Q: What does PBEsol give for TiAgGa2 (P4/mmm)?
A: The V/N is 15.6 Å³ per atom.

Task: estimate the rVV10 result for ZrWSe4 (P2/m, #10) (on the lattice of ZrTiSe4) (remark: without LO-TO splitting).
Answer: ω_max(Γ) 241 1/cm